Computed values

MnAuAg (space group I4mm, No. 107), (110)-oriented surface, 7.1 Å film
functional: DFT (r2SCAN)
surface energy: 1.05 J/m²

ordered SnSi1.5Ge1.5C (space group C2, No. 5), In_Sn, 1 in 6
functional: DFT (r2SCAN)
substitution energy: 0.27 eV

SrAl4O7 (space group C2/c), K substituting for Sr, 1 in 4
functional: TASK
net spin moment of the cell: 0.997 μB
largest spin moment on one atom: 0.431 μB

In2SbBi (space group I-42d)
functional: PET-OMAD-S (machine-learned potential)
volume: 36.2 Å³ per atom

Mn2PtAg (space group F222)
functional: SOGGA11
density of states within about 0.4 eV of the Fermi level: 0.615 states/eV per atom
spin polarisation near the Fermi level: -37.80 %
largest spin moment on one atom: 3.841 μB

Zr2VTe6, neutral v_Te (next to 1 V and 2 Zr) in a sheet, 27-atom cell
functional: DFT (PBEsol)
work function: 4.79 eV

Ga8N3As4Sb (space group P3m1, No. 156)
functional: DFT (LDA)
density of states within about 0.4 eV of the Fermi level: 0.127 states/eV per atom

PtSeTe (space group P3m1, No. 156)
functional: HSE06+D3(BJ)
density of states within about 0.4 eV of the Fermi level: 0.269 states/eV per atom